Calculated properties

According to PET-OMat-S (machine-learned potential), the (11-20) WC-type tantalum arsenide surface (11.8-Å-thick slab) has a surface energy σ of 1.7 J m-2.